the reaction 1/2 [CoCl2]2(g) + HCHO(g) → Co(s) + CO(g) + 2 HCl(g) was studied in ωB97M(2) with measured sublimation enthalpies (remark: the same calculation in ωB97M-V missed its lab check), where its reaction enthalpy at 298 K equals -0.16 eV.
the He + Ne system (two neutral atoms in free space) (lowest electronic state found, relative to the separated-atom limit) was studied in scalar-relativistic MP2 (remark: the same calculation in r2SCAN missed its lab check on noble gases' repulsion below 80 eV), where its interaction energy (0.05 Å apart) equals 4238.3 eV, its interaction energy (0.07 Å apart) equals 2733.3 eV, its interaction energy (0.1 Å apart) equals 1661.8 eV, its interaction energy (0.125 Å apart) equals 1185.9 eV, its interaction energy (0.15 Å apart) equals 880.6 eV and its interaction energy (0.2 Å apart) equals 521.4 eV.
Within r2SCAN+rVV10, one Pt atom on free-standing monolayer 1H-MoSe2 with one Se vacancy in the upper face (where it lands from above, in a periodic sheet of 80 atoms) is found to have a highest filled level relative to the vacuum (on the atom's side) of -5.49 eV and a lowest empty level relative to the vacuum (on the atom's side) of -4.16 eV.
the reaction 4 CoAl(s) + Co(Me-amd)2(g) → 4 AlN(s) + 5 Co(s) + 7/2 C(s) + 9/2 CH4(g) (Me-amd: N,N'-dimethylacetamidinate) was studied in RPBE//rev-vdW-DF2 (remark: this method missed its lab check, putting depositions too far uphill), where its electronic reaction energy equals -9.75 eV, its reaction free energy with each gas at 1 bar (200 °C) equals -11.52 eV, its reaction free energy with each gas at 1 bar (300 °C) equals -11.81 eV and its reaction free energy with each gas at 1 bar (400 °C) equals -12.09 eV.
[Ce(SO4)2(H2O)6]⁻(aq) (tricapped trigonal prismatic, doublet, ligand bound by 3 sulfuryl O; ligand, in any protonation state: sulfate) was studied in B3LYP-D4/C-PCM with no outer waters, where its highest harmonic wavenumber equals 3839 cm-1.
Within RPBE//PBE0-D3(BJ), the gas-phase reaction Hf(N(CH3)2)3Cp → Hf(N(CH3)2)2(CH3N)Cp + CH3 (remark: not checked against measurements) is found to have a reaction enthalpy at 298 K of 260.4 kJ/mol.
The reaction Ru(PhEt)(Et-chd·H)* + H2 → Ru(Et-chd·H)(H2)* + PhEt (with further changes of bonds) on methylated amorphous SiO2 (a model of SiOCH), with 2.8 Si-CH3 and 1.4 OH per nm², carrying the product of O-H* + Ru(PhEt)(Et-chd) → O-Ru(PhEt)(Et-chd·H)* (10 Pa gas pressure, 1.45 nm² cell) was studied in transition-state theory on HSE06-D3(BJ)//r2SCAN+rVV10 (remark: not checked against measurements; a lower path may exist; a structure isn't fully relaxed; an unconfirmed saddle; one patch of a glass that a learned potential made; other bonds change too; the saddle may be that of another motion; the slab may have a lower form; with estimated vibrations), where its log10 of the net rate per site in s⁻¹, ignoring competing reactions (150 °C) equals -9.6, its log10 of the net rate per site in s⁻¹, ignoring competing reactions (250 °C) equals -7.2, its log10 of the net rate per site in s⁻¹, ignoring competing reactions (350 °C) equals -5.6 and its log10 of the net rate per site in s⁻¹, ignoring competing reactions (450 °C) equals -4.4.
An O atom (neighbours Ga at 1.86 Å (which has 4 O), Ga at 1.90 Å (5 O), Ga at 2.04 Å (5 O); 3.81 Å from the defect) at an O vacancy (charge 0; the missing O was bonded to 3 Ga; nearest metals Ga at 1.4 Å, Ga at 1.6 Å, Ga at 2.3 Å, Zn at 3.2 Å and Ga at 3.3 Å) in a-GaZnO (Ga:Zn = 2:1) was studied in r²SCAN (remark: not checked against measurements; a learned potential made the glass; with the core hole its sign may differ), where its initial-state O 1s binding-energy shift (relative to its element's mean in the defect-free film) equals -0.04 eV and its initial-state O 1s binding-energy shift (relative to the same atom without the defect) equals -0.53 eV.
Within rev-vdW-DF2, the Cu_Si defect 4.4 Å beneath the Co/Si-terminated (100) surface of CoSi (remark: this method missed its lab check on pure metals; the clean slab may be magnetic) is found to have a substitution energy (Cu taken from solid Cu, Si returned to solid Si) of 1.63 eV.
Within rev-vdW-DF2, the reaction SiCl2N(CH3)2* → SiClN(CH3)2* + Cl* on Ni-terminated δ-Ni2Si(100) (axes b < a < c) (remark: not checked against measurements) is found to have a reaction energy (each species adsorbed separately) of -0.21 eV.
the Cl–Cl pair (neutral atoms, isolated) (lowest electronic state found, head-on collision, vs. center-of-mass energy) was studied in scalar-relativistic r2SCAN (remark: not checked against measurements), where its distance of closest approach (at 1 eV) equals 1.576 Å, its distance of closest approach (at 3 eV) equals 1.509 Å, its distance of closest approach (at 10 eV) equals 1.368 Å, its distance of closest approach (at 30 eV) equals 1.185 Å, its distance of closest approach (at 100 eV) equals 0.946 Å and its distance of closest approach (at 300 eV) equals 0.682 Å.
Within ωB97X-D3(BJ), gaseous FeI2(CO)4 (name: tetracarbonyldiiodoiron) is found to have a Hirshfeld charge on the Fe atom of -0.06 e, a Hirshfeld charge on each I atom of -0.17 e and a Hirshfeld charge on each carbonyl ligand of 0.10 e.
Within ωB97X-D3(BJ), gaseous PhPO3H2 (name: phenylphosphonic acid) is found to have a C-H bond length of 1.093 Å.
Within binary-encounter-Bethe (BEB) theory on Hartree-Fock orbitals with an ωB97M-V threshold, gaseous Ti(MeCp)I3 (name: triiodo(methylcyclopentadienyl)titanium) (remark: not checked against measurements; Hartree-Fock's electronic state may differ from DFT's) is found to have a peak total electron-impact ionization cross section of 31.2 Å² and an electron energy at the peak of the ionization cross section of 63 eV.
A Ga atom (bonded to 4 O; 3.50 Å from the defect) at an O vacancy (charge 0; the missing O was bonded to 1 In, 2 Ga and 1 Zn; nearest metals In at 1.4 Å, Ga at 1.8 Å, Zn at 2.5 Å, Ga at 2.5 Å and Ga at 3.5 Å) in amorphous mixed oxide of indium, gallium and zinc in the atomic proportions 1:2:1 was studied in LAK on r2SCAN geometries (remark: such values missed their lab check; a learned potential made the glass; the sign means little, as η is near 1), where its quadrupole coupling C_Q of ⁷¹Ga equals -19.3 MHz.
A Zn atom (bonded to 4 O; 3.31 Å from the defect) at an O vacancy (charge 0; the missing O was bonded to 2 In, 1 Ga and 1 Zn; nearest metals In at 2.1 Å, Zn at 2.2 Å, In at 2.3 Å, Ga at 2.4 Å and Zn at 3.3 Å) in amorphous form of InGaZnO4 was studied in r²SCAN (remark: such values missed their lab check; a learned potential made the glass), where its quadrupole coupling C_Q of ⁶⁷Zn equals 21.9 MHz and its field-gradient asymmetry η equals 0.76.
Within HISS, a near-interface N dangling bond back-bonded to two Si and one Ga for Si3N4 on polar GaN faces (1.4 Å into amorphous Si3N4 from interface 1 (Ga face, (0001), of GaN)) (remark: one site in one model; the glass itself may hold the carrier; the same calculation in HSE06 missed its lab check) is found to have a transition level above valence band of GaN (0/-1) of 0.97 eV.
Within DD-RSH-CAM, a gadolinium dopant on a hafnium site in ferroelectric orthorhombic HfO2 (remark: this method missed its lab check; 4f levels left out) is found to have a transition level above valence band (+1/-1) of 1.39 eV and a transition level below conduction band (+1/-1) of 5.71 eV.
Within rev-vdW-DF2//r2SCAN+rVV10, the reaction S(g) → S(surface) on clean Al(110) surface after uptake of 4.4 S atoms/nm² (0.90 nm² surface cell) (remark: r2SCAN+rVV10 missed its lab check; a rebuilt layer, which a real surface needn't reach) is found to have a mean reaction energy (from zero up to this coverage) of -5.04 eV.
the In + Re system (two neutral atoms in free space) (energies in the center-of-mass system, classical scattering by the repulsive branch of the lowest state identified) was studied in scalar-relativistic r2SCAN (remark: not checked against measurements), where its momentum-transfer cross section (at 100 eV) equals 5.54 Å², its momentum-transfer cross section (at 300 eV) equals 3.57 Å², its momentum-transfer cross section (at 1000 eV) equals 2.06 Å² and its momentum-transfer cross section (at 3000 eV) equals 1.17 Å².
Within r2SCAN+rVV10, the reaction Sb (second layer) + Ge (top layer) → Sb (top layer) + Ge (second layer) (direct exchange between the top two layers; the two bonded atoms swap places directly, with no adatom or vacancy to help) on clean Si(001)-(2×1) surface with Ge as the topmost atomic layer (2.36 nm² surface cell) (remark: not checked against measurements) is found to have a reaction energy of -0.66 eV and a reaction energy (to the product, at the best site found) of -0.83 eV.
monolayer WS2 on a polar monolayer of CuInP2Se6 (2×2 on 1×1 cells, the polar layer strained to fit, the polar layer's dipole towards WS2, which lies on its side with the Cu) was studied in rev-vdW-DF2 (remark: not checked against measurements), where its interlayer binding energy equals 18.99 meV/Å², its interlayer spacing between the facing atomic planes equals 3.300 Å and its electrostatic potential step (vacuum above minus below) equals 0.269 V.
Mo on C's site in 3C-SiC (F-43m) was studied in r²SCAN (remark: the spin is unsure), where its unpaired electrons (charge +2) equals 0.0, its unpaired electrons (charge +1) equals 1, its unpaired electrons (charge 0) equals 2, its local moment on the Mo atom (charge +1, in its PAW sphere) equals 0.56 μB and its local moment on the Mo atom (charge 0, in its PAW sphere) equals 1.09 μB.
Within transition-state theory with Eckart tunneling on ωB97M-V//ωB97X-D3(BJ), the gas-phase ligand-exchange reaction RhCl(CO)2 + BH3 → RhH(CO)2 + BH2Cl (remark: not checked against measurements; in ωB97M-V at 300 °C it's limited by collisions, so only an upper bound; overstated, as the saddle lies below the reactants; the pair may be trapped as a complex) is found to have a log10 of the rate constant in cm³ molecule⁻¹ s⁻¹ (100 °C, high-pressure limit) of -9.2, a log10 of the rate constant in cm³ molecule⁻¹ s⁻¹ (200 °C, high-pressure limit) of -9.2, a log10 of the rate constant in cm³ molecule⁻¹ s⁻¹ (300 °C, high-pressure limit) of -9.1 and a log10 of the rate constant in cm³ molecule⁻¹ s⁻¹ (400 °C, high-pressure limit) of -9.1.
CaSi2 (R-3m, rhombohedral) (stoichiometric composition) was studied in r2SCAN + transition-state theory with r2SCAN vibrations (remark: this method missed its lab check on diffusion in compounds; a lower path may exist), where its Arrhenius activation energy at 300 °C of the net-transport (not tracer) diffusivity of Ca (along c) equals 5.21 eV, its log10 of the net-transport (not tracer) diffusivity of Ca in cm²/s at 100 °C (along c) equals -67.5, its log10 of the net-transport (not tracer) diffusivity of Ca in cm²/s at 300 °C (along c) equals -42.9, its log10 of the net-transport (not tracer) diffusivity of Ca in cm²/s at 400 °C (along c) equals -36.1, its prefactor of the net-transport (not tracer) diffusivity of Ca (along c) equals 800 cm²/s and its activation volume of the net-transport (not tracer) diffusivity of Ca (along c) equals 2.61 atomic volumes.
CH3NCH adsorbed on Si-terminated ZrSi2(021) (axes c < a < b) was studied in RPBE//rev-vdW-DF2 (remark: the same calculation in rev-vdW-DF2 missed its lab check), where its formation energy (against CH4(g), NH3(g) and H2(g)) equals 2.56 eV.
the gas-phase dissociative electron attachment e⁻ + GeMe3(OSiH3) → GeMe3 + SiH3O⁻ was studied in PBE0-D3(BJ)//ωB97X-D3(BJ) (remark: not checked against measurements), where its thermochemical threshold energy at 0 K equals 1.58 eV.
Within HSE06 band edges on the r2SCAN+rVV10 line-up, a shorted capacitor of polar (Pca21) Hf0.5Zr0.5O2 (111) between Ru(0001) electrodes (6 cation planes thick, ordered alloy, hcp Ru strained to fit the film, abrupt single-domain model, polarization counted from cubic fluorite, with 1 O removed for each outermost cation at its top interface, polarized away from the top interface) (remark: this method missed its lab check) is found to have an electron barrier (interface that the polarization points away from) of 1.98 eV, an electron barrier (interface that the polarization points toward) of 2.40 eV, a hole barrier (interface that the polarization points away from) of 3.76 eV and a hole barrier (interface that the polarization points toward) of 3.34 eV.
C at the coincidence interface of Mo(110) with Ti-terminated TiN(111) (one solute atom per 0.98 nm², matched at 14:13 surface cells, rotated by 0.8°, TiN strained by 0.2% and -2.7%) was studied in GGA-PBEsol (remark: the same calculation in r2SCAN missed its lab check; an idealized interface, with no sites tried inside the TiN), where its Rice-Wang change in the work of separation per solute atom (negative if embrittling) (solute on the TiN fracture surface) equals 0.92 eV.
Within r2SCAN+rVV10//rev-vdW-DF2, Al(CH3)3(a) + MoOCl4(a) → Al(CH3)3Cl(a) + MoOCl3(a) on a Mo(321) surface (remark: this method puts whole depositions too far uphill) is found to have a reaction energy (each species adsorbed separately) of -0.33 eV.
A C atom (in C2F3O2; bonded to 2 O and C) of the adsorbed product of the step OH* + CF3COOH → O2CCF3* + H2O on hydroxylated (001) surface of anatase TiO2 with 4.7 terminal OH groups per nm² (surface concentration Γ = 0.78 nm⁻²) was studied in r2SCAN ΔSCF on r2SCAN+rVV10 geometries (remark: not checked against measurements; the real surface's full reconstruction is left out; the product may have lower forms; less sure, as electrons probably drifted into a level that the hole pulls down), where its core-level C 1s binding-energy shift (relative to C bonded to 2 O and C in gaseous CF3COOH) equals -1.85 eV and its final-state (screening) part of the C 1s shift (relative to C bonded to 2 O and C in gaseous CF3COOH) equals -1.88 eV.
Within r2SCAN-D4/SMD//B3LYP-D4, the aqueous cleavage of the Si-N bond of Si(NH2)3-NHSiH3 (a cluster model of silicon nitride) by water (helped by HF) (3 further explicit waters, etchant at 1 mol/L, associative path) (remark: this method missed its lab check) is found to have a Gibbs energy of the reactant complex relative to the separated reactants (25 °C) of -11.5 kJ/mol, a Gibbs energy of the first transition state relative to the separated reactants (Si-O forms, 25 °C) of 20.5 kJ/mol, a Gibbs energy of the first intermediate relative to the separated reactants (adduct, 25 °C) of 13.4 kJ/mol, a Gibbs energy of the second intermediate relative to the separated reactants (adduct, 25 °C) of -12.2 kJ/mol, a Gibbs energy of the third transition state relative to the separated reactants (H transfer, 25 °C) of -0.6 kJ/mol and a Gibbs energy of the third intermediate relative to the separated reactants (adduct, 25 °C) of -32.7 kJ/mol.